According to DD-PBE0 on HSE06 geometries, Tc_Ge in rutile GeO2 (P4_2/mnm) (charge 0, spin 3/2, about D2h symmetry, nucleus: Ge with 6 O at 1.86 to 1.91 Å, 3.46 Å from the atom with the most spin, mean of 4 alike) has a quadrupole coupling eQVzz/h of ⁷³Ge of 20.3 MHz and a net spin on the atom (in its Voronoi cell) of 0.003 electrons.
At the DD-PBE0 on HSE06 geometries level, Ge on Y's site next to a vacancy of O in cubic Y2O3 (Ia-3) (charge -2, spin 1/2, on the Y site with 6 O at a mean 2.28 Å, about C1 symmetry, nucleus: Ge with 1 O at 1.93 Å and 1 Y at 2.94 Å, part of the defect and with the most spin) shows a quadrupole coupling eQVzz/h of ⁷³Ge of 106 MHz and a net spin on the atom (in its Voronoi cell) of 0.623 electrons.